wurtzite GaN (space group P6₃mc), gallium-site zinc complexed with the gallium vacancy (Zn(Ga)–V(Ga)), charge -1, spin 3/2, about C1 symmetry, nucleus: Ga with 4 N at 1.93 to 1.95 Å, 3.86 Å from the atom with the most spin; PBEsol on HSE06 geometries (remark: the isotropic part lacks core polarization); isotropic ⁶⁹Ga hyperfine coupling a -26.4 MHz; axial ⁶⁹Ga hyperfine coupling b (A∥ = a + 2b) -0.66 MHz
β-Ga₂O₃ (space group C2/m), gallium-site hafnium complexed with the oxygen self-interstitial (Hf(Ga)–Oᵢ), charge 0, spin 1/2, on the Ga site with 6 O at a mean 2.00 Å, about C1 symmetry, nucleus: Ga with 6 O at 1.86 to 2.19 Å, 3.34 Å from the atom with the most spin; PBEsol on HSE06 geometries (remark: this charge is never the stable one; the isotropic part lacks core polarization); isotropic ⁶⁹Ga hyperfine coupling a -29.8 MHz; axial ⁶⁹Ga hyperfine coupling b (A∥ = a + 2b) 1.07 MHz